Task: estimate the r2SCAN+U result for NiInTeO6 (P42nm) (at 300 K).
Answer: 50% quantile of the κL-weighted phonon frequency distribution 84 1/cm and 90% quantile of the κL-weighted phonon frequency distribution 193 1/cm

Task: estimate the r2SCAN+SOC result for AgSe3Te (No. 12) (remark: The undoped crystal's own electrons and holes change the coefficient by 10 μV/K or more up to 10²⁰ per cm³ at 300 K, up to 10²⁰ at 600 K and up to 10²¹ at 900 K, and the second set's often at heavier doping and lower temperature too. Those values, of which some even have their sign reversed, hang on the overlap, and on giving electrons and holes the same relaxation time. r2SCAN can close a real gap. HSE06 gives these bands a gap of 0.16 eV).
Answer: undoped electrical conductivity over relaxation time along the third principal axis at 300 K 2.3 ×10¹⁸ per Ω m s, undoped electrical conductivity over relaxation time along the third principal axis at 600 K 3.6 ×10¹⁸ per Ω m s and undoped electrical conductivity over relaxation time along the third principal axis at 900 K 4.8 ×10¹⁸ per Ω m s

Q: What does HSE06+SOC give for p-type transport in C4H18Cl6Hg3N2O2S2 (No. 2) (remark: The holes are so heavy that they may hop rather than move in bands, which the calculation assumes)?
A: The peak relaxation-time-normalized power factor at 300 K is 7.0 ×10¹⁰ W/(m K² s), the peak relaxation-time-normalized power factor at 600 K is 7.0 ×10¹⁰ W/(m K² s) and the peak relaxation-time-normalized power factor at 900 K is 7.8 ×10¹⁰ W/(m K² s).

Q: What does r2SCAN+rVV10 give for LiAsF6·3H2O (No. 186)?
A: The average on-site force constant of Li is 65 N/m, the average on-site force constant of H is 296 N/m, the average on-site force constant of As is 839 N/m, the average on-site force constant of O is 615 N/m and the average on-site force constant of F is 187 N/m.

Q: What does PBEsol give for Fe3PdN (Pm-3m)?
A: The electron-phonon coupling strength in the minority spin channel is 0.57 and the transport EPC parameter in the minority spin channel is 0.57.

Task: estimate the r2SCAN+rVV10 result for TaS3 (C2/m) (at 600 K).
Answer: v_median of heat carriers along the axis of smallest κ 1.3 km s⁻¹ and median phonon lifetime (heat-carrying modes, minimum-κ direction) 35 ps

Q: What does r2SCAN+rVV10 give for Ga3InSb4 (No. 215) (absolute temperature 600 K)?
A: The third-order force as a percentage of the second-order force for classical thermal displacements is 25, the four-phonon share of heat-carrying phonon scattering in per cent is 29 and the wave-like tunneling share of κL in percent is 2.

Task: estimate the r2SCAN+rVV10 result for AuPS2 (No. 6) (absolute temperature 300 K).
Answer: lattice thermal conductivity (kL) 11 W/mK, monoisotopic lattice thermal conductivity 11 W/mK, phonon thermal conductivity κph in grains of size 100 nm 7.4 W/mK, phonon thermal diffusivity Dph 6.4 mm²/s, CV per unit volume 1.64 MJ/(m³ K) and specific-heat-weighted anharmonic phonon linewidth in percent of frequency 1.7

Task: estimate the r2SCAN+SOC result for electrons in the conduction band of AgBaS3Y (No. 63).
Answer: Seebeck coefficient at 300 K and a carrier concentration of 1e+18 cm⁻³ -462 μV/K, Seebeck coefficient at 300 K and a carrier concentration of 1e+19 cm⁻³ -268 μV/K, Seebeck coefficient at 300 K and a carrier concentration of 1e+20 cm⁻³ -103 μV/K and Seebeck coefficient at 300 K and a carrier concentration of 1e+21 cm⁻³ -27 μV/K

Q: What does HSE06+SOC give for p-type transport in A-type O3Y2?
A: The Seebeck coefficient at 300 K and a carrier concentration of 1e+18 cm⁻³ is 511 μV/K, the Seebeck coefficient at 300 K and a carrier concentration of 1e+19 cm⁻³ is 317 μV/K, the Seebeck coefficient at 300 K and a carrier concentration of 1e+20 cm⁻³ is 152 μV/K and the Seebeck coefficient at 300 K and a carrier concentration of 1e+21 cm⁻³ is 92 μV/K.

Q: What does r2SCAN give for AlRu2Y2 (No. 71)?
A: The pressure coefficient of the highest-frequency mode is 6.6 cm-1/GPa, the mode gamma of the highest-energy phonon is 2.28, the lowest mode gamma of vibrations at 50 cm-1 or higher is -0.6 and the elastic bulk modulus is 110 GPa.

Q: What does HSE06+SOC give for electrons in the conduction band of LaO2Rb (No. 166)?
A: The peak relaxation-time-normalized power factor at 300 K is 11 ×10¹⁰ W/(m K² s), the peak relaxation-time-normalized power factor at 600 K is 32 ×10¹⁰ W/(m K² s) and the peak relaxation-time-normalized power factor at 900 K is 64 ×10¹⁰ W/(m K² s).

Task: estimate the HSE06+SOC result for p-type transport in B2BaO5Zn (No. 5).
Answer: Seebeck coefficient at 300 K and a carrier concentration of 1e+18 cm⁻³ 730 μV/K, Seebeck coefficient at 300 K and a carrier concentration of 1e+19 cm⁻³ 532 μV/K, Seebeck coefficient at 300 K and a carrier concentration of 1e+20 cm⁻³ 334 μV/K and Seebeck coefficient at 300 K and a carrier concentration of 1e+21 cm⁻³ 146 μV/K

Task: estimate the r2SCAN result for B4S7Sr (No. 31) (remark: signs depend on the cell's orientation).
Answer: electro-optic coefficient r33 1.88 pm/V, electro-optic coefficient r51 -1.01 pm/V, electro-optic coefficient r23 -0.65 pm/V, electro-optic coefficient r42 -0.37 pm/V and electro-optic coefficient r13 -0.34 pm/V

Task: estimate the r2SCAN+U and HSE06 result for MnO3V (No. 2).
Answer: ε_inf 5.80, ionic dielectric constant ε_ion 13.8, index of refraction 2.41, double refraction 0.368, reflectivity below the band gap 0.171 and electronic polarizability αe 7.79 Å³ per formula unit

Task: estimate the r2SCAN+rVV10 result for In(TeO3)Cl (P21/c).
Answer: √⟨u²⟩ per Cartesian component for In at 0 K 0.037 Å, √⟨u²⟩ per Cartesian component for Te at 0 K 0.034 Å, √⟨u²⟩ per Cartesian component for Cl at 0 K 0.058 Å and √⟨u²⟩ per Cartesian component for O at 0 K 0.060 Å

Q: What does r2SCAN give for antifluorite GeMg2?
A: The frequency of the strongest Raman-active phonon is 262 1/cm, the percentage share of the strongest Raman line in the spectrum's area is 100, the Raman efficiency (strongest line) is 130 ×10⁻⁹ per cm per sr, the total Raman scattering efficiency is 130 ×10⁻⁹ per cm per sr and the average high-frequency dielectric constant ε∞ is 13.03.
As measured, it has an electronic permittivity of 13.9.

Task: estimate the r2SCAN result for CaPdSeO6 (P312).
Answer: αe 3.23, electron polaron binding energy Ep 199 meV, electron polaron mass 6.3 m_e, valence-band Fröhlich constant 3.60, hole polaron stabilization energy 228 meV and hole-polaron mass m_pol 11 m_e

Q: What does r2SCAN+rVV10 give for MnO8Pt3 (No. 166) (absolute temperature 300 K)?
A: The lattice thermal conductivity (kL) is 89 W/mK, the monoisotopic lattice thermal conductivity is 90 W/mK, the phonon thermal conductivity κph in grains of size 100 nm is 32 W/mK, the phonon thermal diffusivity Dph is 35 mm²/s, the CV per unit volume is 2.53 MJ/(m³ K) and the specific-heat-weighted anharmonic phonon linewidth in percent of frequency is 0.25.

Q: What does r2SCAN give for Cu2O14Sr9Zn4 (No. 12) (remark: without LO-TO splitting)?
A: The highest phonon wavenumber at q = 0 (without LO–TO splitting) is 659 1/cm.

Q: What does HSE06+SOC give for electrons in the conduction band of O12PRbS2Sb2 (No. 2)?
A: The Seebeck coefficient at 900 K and a carrier concentration of 1e+18 cm⁻³ is -715 μV/K, the Seebeck coefficient at 900 K and a carrier concentration of 1e+19 cm⁻³ is -517 μV/K, the Seebeck coefficient at 900 K and a carrier concentration of 1e+20 cm⁻³ is -319 μV/K and the Seebeck coefficient at 900 K and a carrier concentration of 1e+21 cm⁻³ is -129 μV/K.

Q: What does r2SCAN give for B10Ba2H2Na2O19 (No. 5) (absolute temperature 600 K)?
A: The 50% quantile of the κL-weighted phonon frequency distribution is 67 1/cm and the 90% quantile of the κL-weighted phonon frequency distribution is 553 1/cm.

Q: What does r2SCAN+rVV10 give for Ge2Sb2Te5 (Cm) (remark: has imaginary modes)?
A: The lowest phonon frequency ω_min (imaginary shown as negative) is -61 1/cm.

Task: estimate the r2SCAN+rVV10 and r2SCAN result for Sr4OI6 (P63mc).
Answer: αe 3.28, electron polaron binding energy Ep 71 meV, electron polaron mass 1.5 m_e, valence-band Fröhlich constant 4.31, hole polaron stabilization energy 94 meV and hole-polaron mass m_pol 4.1 m_e